At the HSE03 level, the (100) surface of Ca4Pd2N (I4/mmm) (4.7 Å film) shows a theoretical band gap of 0.00 eV.

At the HSE level, the (110) surface of Rh3CoGa4 (P4/mmm) (4.2 Å film) shows a theoretical band gap of 0.00 eV.